Na6LaSb3 [R-3m]; phonons at Γ and the response to a field (r²SCAN); AMSET input static dielectric constant ε<sub>0</sub> 24.7; effective polar optical phonon energy ħω_po 18 meV
Nb<sub>4</sub>MoSiP<sub>2</sub> [No. 140], spin-orbit: if heavy; DFT-r2SCAN; logarithmic average phonon frequency ω<sub>log</sub> in r2SCAN, including any spin-orbit correction 20.5 meV; clean-limit London penetration depth (r2SCAN, with any spin-orbit correction) 75 nm; coherence length ξ of the defect-free superconductor from r2SCAN, with any correction for spin-orbit interaction 253 nm; relative spread of the superconducting gap over the Fermi surface (r2SCAN, with any SOC correction) 26 %; product λ⟨ω²⟩ of EPC constant and mean square phonon frequency in r2SCAN, with any SOC correction 273 meV²
palladium disulfide [No. 166]; r²SCAN+rVV10; m*<sub>e</sub> along the lightest axis 0.45 m0; heaviest principal electron mass 0.55 m0; interband spacing to the next-higher band at the electron band edge 1.51 eV; minimum energy separation to the next conduction band for states near the CBM 1.21 eV; energy separation between the CBM and the opposite-spin conduction band edge 0.00 eV; hole effective mass in the lightest direction 1.03 m0
InSbTe<sub>3</sub> [No. 160]; r²SCAN+rVV10; magnetic moment 0.00 Bohr magnetons per atom
BaMgPt<sub>2</sub>O<sub>6</sub> [No. 63]; Boltzmann equation in the hybrid HSE06; off-diagonal fraction κ<sub>OD</sub>/κ<sub>L</sub> at 300 K from phonon Boltzmann transport at the HSE06 level 0.95 %; maximum-to-minimum directional phonon thermal conductivity ratio at 300 K from HSE06 4.4; phonon thermal conductivity κ<sub>ph</sub> at 300 K in the direction of poorest heat conduction, calculated with HSE06 4.18 W/(m·K); mean phonon Γ/ω (HSE06, 300 K) 0.9 %; mean phonon thermal conductivity at 300 K from Boltzmann transport with the HSE06 hybrid functional 13.72 W/(m·K)
WSb<sub>2</sub>O<sub>6</sub> [No. 2]; DFT-r2SCAN; E<sub>form</sub> -1.83 eV atom⁻¹
TlV<sub>3</sub>O<sub>9</sub> [No. 12]; r²SCAN+rVV10; bulk modulus 96 GPa
Rb<sub>3</sub>Ca<sub>2</sub>VW<sub>2</sub>O<sub>12</sub> [No. 15], temperature: 300; Boltzmann equation in the hybrid HSE06; mean frequency-normalised phonon linewidth at 300 K from HSE06 Boltzmann transport 8.32 %
V<sub>6</sub>NiBe [No. 200]; DFT-r2SCAN; volume 12.3 Å³ per atom
Y2MgHfO6 [P21/c]; r²SCAN, of the electrons alone, at long wavelengths; birefringence magnitude 0.056; refr. index 2.006
SbO2 [P42/mnm]; DFT-r2SCAN; magnetic moment 0.00 Bohr magnetons per atom
Li<sub>2</sub>BaW<sub>2</sub>O<sub>8</sub> [No. 15]; DFT-r2SCAN; E<sub>form</sub> -2.59 eV atom⁻¹